Q: What does PBEsol, harmonic give for β-HfB2O5?
A: The lowest zone-centre optic phonon wavenumber calculated with PBEsol (negative when imaginary) is 113 cm-1, the ω_max(Γ) (PBEsol, no NAC) is 1140 cm-1, the lowest phonon frequency at cell-doubling q-points (PBEsol, negative if imaginary) is 74 cm-1, the PBEsol minimum phonon frequency ω_min (negative if imaginary, otherwise set to 0) is 0 cm-1, the upper edge of the PBEsol phonon spectrum is 1293 cm-1 and the PBEsol mean phonon frequency ⟨ω⟩ is 591 cm-1.